formula	case	method	remark	C_Q(¹⁷O) [MHz]
glassy InGaZnO4	O atom (bonded to 3 In and 1 Zn; 3.15 Å from the defect) at interstitial H (charge -1; as a hydroxyl; nearest metals Ga at 2.4 Å, In at 2.5 Å, In at 2.7 Å, In at 2.9 Å and In at 3.1 Å)	LAK on r2SCAN geometries	such values missed their lab check; a learned potential made the glass; metals trap two of the electrons, and in HSE06 such forms are almost never as stable as charge +1; includes a lasting rearrangement of the glass	-1.46